{"compound": "TiZrMgO₅", "space_group": "Amm2", "system": "+1.5% [100]/[010] shear strain", "method": "DFT (r2SCAN)", "hole mass (harmonic mean over directions) [m_e]": 3.153, "energy relative to the unstrained cell [meV/atom]": 0.722, "shear stress [GPa]": 1.245}
{"compound": "Al₂CuAg", "space_group": "P-6m2", "method": "DFT (PBEsol)", "lattice constant a [Å]": 2.850, "lattice constant c [Å]": 8.389, "density [g/cm³]": 6.344, "mean distance to the nearest neighbour [Å]": 2.610, "shortest distance from Al to its first shell of neighbours [Å]": 2.552, "longest distance from Al to its first shell of neighbours [Å]": 2.850}
{"compound": "Ba (barium metal)", "space_group": "Im-3m", "method": "DFT (r2SCAN)", "Poisson's ratio (Hill average)": 0.214, "longitudinal speed of sound in a polycrystal [km/s]": 2.192, "transverse speed of sound in a polycrystal [km/s]": 1.322, "elastic Debye temperature [K]": 108.3, "lab value": "Poisson's ratio = 0.28 (bcc), longitudinal speed of sound = 2080 m/s (bcc, 293 K), transverse speed of sound = 1160 m/s (295 K), Debye temperature = 110 K (bcc)"}
{"compound": "AlBiTiScO₆", "space_group": "R3", "system": "(0001) plane strained biaxially by -1.6%", "method": "DFT (PBEsol)", "volume [Å³ per atom]": 11.4}
{"compound": "Ba2ZrTiO6", "space_group": "P4/mmm", "system": "-0.8% uniaxial strain along [110]", "method": "rigid-ion Morse (force field)", "energy relative to the unstrained cell [meV/atom]": 0.691, "uniaxial stress, positive in tension [GPa]": -2.002}
{"compound": "Mo₂ZrNbSi₈", "space_group": "Amm2", "method": "DFT (r2SCAN)", "density [g/cm³]": 5.586, "mean distance to the nearest neighbour [Å]": 2.521, "lattice constant a [Å]": 7.703, "lattice constant b [Å]": 3.452, "lattice constant c [Å]": 13.43, "mean distance from the Mo site to its 10 nearest neighbours [Å]": 2.639}
{"compound": "AgLiO", "space_group": "R3m", "method": "MACE-MPA-0 (machine-learned potential)", "shear modulus (Hill average) [GPa]": 18.62, "Young's modulus (Hill average) [GPa]": 50.86, "elastic constant C11 [GPa]": 86.60, "elastic constant C12 [GPa]": 40.30, "elastic constant C13 [GPa]": 55.54, "elastic constant C33 [GPa]": 98.63}
{"compound": "Al₃InAs₃Sb", "space_group": "Ima2", "system": "at the lattice parameters of GaAl₃As₃Sb", "method": "HSE06+D3(BJ)", "theoretical band gap [eV]": 1.54}